HSE06@PBE predicts that Ruddlesden-Popper Ba2ZrO4(001) (13.4 Å thick film) has a CBM depth below vacuum of 0.83 eV.
DFT-HSE06 gives GeSiO4(100) [P-421m, No. 113] (8.7 Å thick film) a calculated direct band gap of 4.684 eV.
SCAN predicts that the (001) surface of diamond-cubic Ge [Fd-3m] (10.0 Å film, hydrogen-capped) has a CBM depth below vacuum of 3.50 eV.
DFT-PBEsol gives the (0001) surface of corundum V2O3 [R-3c] (9.5 Å film) a mean nearest-neighbor separation of 1.878 Å, a film thickness t from the outermost nuclear positions of 8.306 Å and a smallest interatomic separation of 1.770 Å.
PET-OMat-S (machine-learned potential) gives ZrCS(010) [C2/m, No. 12] (3.6 Å thick film) a surface energy σ of 0.06 J/m2.
DFT-PBE gives In3PAs2(11-20) [P3m1, No. 156] (8.5 Å thick film) an ionization energy of 4.95 eV.
DFT (LDA) gives alpha-aluminium a density of states N(E) averaged over approximately EF ± 0.2 eV of 0.383 states/eV per atom and an average band velocity magnitude at EF of 14.91 10⁵ m/s.
PET-MAD-S 1.6 (machine-learned potential) gives a neutral tungsten-on-molybdenum antisite defect (WMo) in WMoGe2Si2 [Cm, No. 8] (36-atom simulation cell, with respect to the elemental phases) a formation enthalpy of 0.57 eV.
DFT-PBEsol predicts that Ca2Mg2OF6 [Pmmn, No. 59] has a volume per atom of 12.3 Å^3/atom.
DFT-PBE predicts that Ti2MoNiSi4 [Pm, No. 6] has a density of states N(E) averaged over approximately EF ± 0.4 eV of 0.479 states/eV per atom.
DFT (LDA) predicts that a 2D sheet of InGa5Se6 [Cm, No. 8] (1 layer thick) has a calculated VBM–CBM gap of 1.73 eV.
DFT-r2SCAN gives a neutral missing germanium atom (VGe) in Ti2SiGe [C2/m, No. 12] (36-atom supercell, +2.4% in-plane biaxial strain, (001)-oriented in the ordered crystal's frame, pure-element reservoirs) a formation enthalpy of 0.99 eV.
LAK predicts that the (100) surface of KCu3S2 [C2/m] (13.2 Å film) has an ionization energy of 3.40 eV.
DFT-PBEsol gives MgZn2Cd2O5 [Cm, No. 8] a direction-averaged hole mass mh (harmonic mean) of 0.336 m₀ and a mixing energy relative to MgZn4O5 and MgCd4O5 in the Cm structure of 8.706 meV per atom.
EAM (force field) gives FeCo(11-20) [P-6m2, No. 187] (6.1 Å thick film) a surface energy σ of 2.02 J/m2.
DFT-PBE predicts that a neutral missing tantalum atom (VTa) (next to 4 As and 2 P) in Ta2AsP [Imm2, No. 44] (36-atom simulation cell, with respect to the elemental phases) has a formation enthalpy of 3.41 eV.
DFT-PBEsol gives gadolinium oxyselenide(11-20) [P-3m1, No. 164] (3.9 Å thick film) a surface energy σ of 0.96 J/m2.
PBE+D3 gives In3Al2GaN6(010) [Cm, No. 8] (5.0 Å thick film) an ionization energy of 4.99 eV.
PBE+D3(BJ) predicts that Ti4S4Te3Se [P3m1, No. 156] has a volume per atom of 21.2 Å^3/atom.
DFT-PBEsol gives AlGaNAs [P3m1, No. 156] a lattice constant a of 3.541 Å and a cell parameter along the c axis of 11.99 Å.
HSE06@PBE predicts that a 2D sheet of Al4InGaTe2Se4 (remark: doubtful) has a CBM depth below vacuum of 3.49 eV.
DFT-PBE predicts that AlGaSb2 [Pmn21, No. 31] has a volume per atom of 30.1 Å^3/atom.
DFT-PBEsol gives O substituting for N (next to 1 Hf and 5 Ti) in TiHfCN [P4mm] (1 in 8) an energy of substitution of -1.73 eV.
DFT-PBEsol predicts that TiRuO4 [Cmmm, No. 65] has a density of states N(E) averaged over approximately EF ± 0.2 eV of 0.569 states/eV per atom, a spin polarisation in the vicinity of the Fermi level of -36.64 % and a largest atomic spin magnetic moment of 0.782 μB.